Task: estimate the transition-state theory on RPBE//r2SCAN+rVV10 result for the reaction O-SiMe2(NMe2)* + O3 → O-SiMe(NMe2)(CH2-OOOH)* (oxidant's insertion; following O-H* + SiMe2(NMe2)2 → O-SiMe2(NMe2)* + HNMe2; the grafted Si is bonded to one O of the surface) on α-cristobalite SiO2(101) terminated by 4.9 non-geminal single silanol groups per nm² (surface supercell of 1.63 nm²) (remark: not checked against measurements; one determinant describes ozone poorly).
Answer: common logarithm of the barrier-crossing frequency per free site, in s⁻¹, from the gas at 1 Torr and 100 °C -9.6, common logarithm of the barrier-crossing frequency per free site, in s⁻¹, from the gas at 1 Torr and 200 °C -7.0, common logarithm of the barrier-crossing frequency per free site, in s⁻¹, from the gas at 1 Torr and 300 °C -5.4 and common logarithm of the barrier-crossing frequency per free site, in s⁻¹, from the gas at 1 Torr and 400 °C -4.2